Q: What does PBE+D3(BJ) give for a sheet of CdBiO2Cl (P21/m) (2 layers)?
A: The mean distance to the nearest neighbour is 2.243 Å, the height between the outermost atoms is 12.14 Å and the mean spacing of the layers is 6.043 Å.

Q: What does DFT-PBEsol give for the W₂Ta₂CN₃ (112̄0) surface (P3m1, No. 156) (t_film = 5.8 Å)?
A: The mean distance to the nearest neighbour is 2.080 Å, the distance between the film's outermost nuclei is 4.256 Å and the shortest distance between two atoms is 2.020 Å.

Task: estimate the DFT-PBEsol result for the GaScN₂ (112̄0) surface (R3̄m, No. 166) (t_film = 4.7 Å).
Answer: mean distance to the nearest neighbour 2.033 Å, distance between the film's outermost nuclei 3.090 Å and shortest distance between two atoms 1.974 Å

Task: estimate the DFT-PBEsol result for the ZrHfO₄ (100) surface (P2₁, No. 4) (t_film = 15.1 Å).
Answer: mean distance to the nearest neighbour 2.043 Å, distance between the film's outermost nuclei 14.27 Å and shortest distance between two atoms 1.940 Å

Task: estimate the DFT-PBE result for the (010) surface of V2NbTa2C5 (Immm) (8.8 Å film).
Answer: mean distance to the nearest neighbour 2.084 Å, distance between the film's outermost nuclei 6.745 Å and shortest distance between two atoms 1.978 Å

Q: What does DFT-PBEsol give for the wurtzite InP (101̄0) surface (t_film = 7.2 Å)?
A: The mean distance to the nearest neighbour is 2.491 Å, the distance between the film's outermost nuclei is 5.373 Å and the shortest distance between two atoms is 2.453 Å.

Q: What does DFT-PBEsol give for a (10-10) film of AuCuSn2 (about 7 Å thick, with Ga for the outermost Sn)?
A: The mean distance to the nearest neighbour is 2.564 Å, the height between the outermost atoms is 4.727 Å and the distance from a replaced site to the nearest atom of the rest of the film is 2.512 Å.

Task: estimate the rev-vdW-DF2 result for a sheet of SnPbSe₃ (R3m, No. 160) (layer number N = 1).
Answer: mean distance to the nearest neighbour 2.792 Å, height between the outermost atoms 7.255 Å and lattice constant a 3.993 Å

Task: estimate the DFT-PBE result for the fcc Fe (001) surface (Fm3̄m, No. 225) (t_film = 14.0 Å) (remark: not the ground state).
Answer: mean distance to the nearest neighbour 2.463 Å and shortest distance between two atoms 2.463 Å

Task: estimate the DFT-PBEsol result for the GaIn₂P₃ (100) surface (I4̄m2, No. 119) (t_film = 6.1 Å).
Answer: mean distance to the nearest neighbour 2.449 Å, distance between the film's outermost nuclei 4.615 Å and shortest distance between two atoms 2.357 Å

Q: What does DFT-r2SCAN give for the (010) surface of CrTiHfN3 (Imm2) (6.5 Å film)?
A: The mean distance to the nearest neighbour is 2.099 Å, the distance between the film's outermost nuclei is 4.454 Å and the shortest distance between two atoms is 2.018 Å.

Task: estimate the DFT-PBEsol result for the AlB2-type NbB₂ (112̄0) surface (t_film = 6.2 Å).
Answer: mean distance to the nearest neighbour 1.965 Å, distance between the film's outermost nuclei 4.636 Å and shortest distance between two atoms 1.730 Å

Task: estimate the DFT-PBEsol result for the ZnNiCaP₂ (100) surface (I4̄m2, No. 119) (t_film = 3.9 Å).
Answer: mean distance to the nearest neighbour 2.351 Å, distance between the film's outermost nuclei 5.063 Å and shortest distance between two atoms 2.149 Å

Task: estimate the PBE+D3(BJ) result for a sheet of Mo₃Se₂S₄ (P1, No. 1) (layer count 2).
Answer: mean distance to the nearest neighbour 2.428 Å, height between the outermost atoms 9.651 Å and mean spacing of the layers 6.188 Å

Task: estimate the DFT (LDA) result for the AlIn₃As₄ (010) surface (Cm, No. 8) (t_film = 10.5 Å).
Answer: mean distance to the nearest neighbour 2.513 Å, distance between the film's outermost nuclei 9.028 Å and shortest distance between two atoms 2.416 Å

Task: estimate the DFT-PBEsol result for the L12 AuPd₃ (111) surface (t_film = 4.5 Å).
Answer: mean distance to the nearest neighbour 2.751 Å, distance between the film's outermost nuclei 2.405 Å and shortest distance between two atoms 2.742 Å

Task: estimate the DFT-PBE result for the hexagonal MoP (112̄0) surface (t_film = 6.5 Å).
Answer: mean distance to the nearest neighbour 2.412 Å, distance between the film's outermost nuclei 5.123 Å and shortest distance between two atoms 2.377 Å

Task: estimate the DFT-PBEsol result for a (10-10) film of PtTe (approx. thickness 7 Å, Se instead of the outermost Te).
Answer: mean distance to the nearest neighbour 2.696 Å, height between the outermost atoms 5.342 Å and distance from a replaced site to the nearest atom of the rest of the film 2.691 Å

Task: estimate the DFT-r2SCAN result for the IrGe (001) surface (Pnma, No. 62) (t_film = 6.3 Å).
Answer: mean distance to the nearest neighbour 2.453 Å, distance between the film's outermost nuclei 4.933 Å and shortest distance between two atoms 2.444 Å

Q: What does PBE+D3(BJ) give for a sheet of CdTeMoO6 (P-421m) (1 layer)?
A: The mean distance to the nearest neighbour is 1.867 Å, the height between the outermost atoms is 7.891 Å and the lattice constant a is 5.270 Å.

Q: What does DFT-PBE give for the ZnMgO₂ (101̄0) surface (R3̄m, No. 166) (t_film = 4.4 Å)?
A: The mean distance to the nearest neighbour is 1.910 Å, the distance between the film's outermost nuclei is 4.528 Å and the shortest distance between two atoms is 1.780 Å.

Task: estimate the DFT-PBE result for the GeMg₂Se₃ (112̄0) surface (P3̄m1, No. 164) (t_film = 3.9 Å).
Answer: mean distance to the nearest neighbour 2.537 Å, distance between the film's outermost nuclei 2.372 Å and shortest distance between two atoms 2.514 Å

Task: estimate the DFT-PBEsol result for the ZnCdTe₂ (110) surface (I4̄2d, No. 122) (t_film = 11.1 Å).
Answer: mean distance to the nearest neighbour 2.639 Å, distance between the film's outermost nuclei 9.485 Å and shortest distance between two atoms 2.564 Å

Q: What does DFT-PBE give for the (0001) surface of Mg3Cd (P63/mmc) (10.1 Å film)?
A: The mean distance to the nearest neighbour is 3.144 Å, the distance between the film's outermost nuclei is 7.880 Å and the shortest distance between two atoms is 3.137 Å.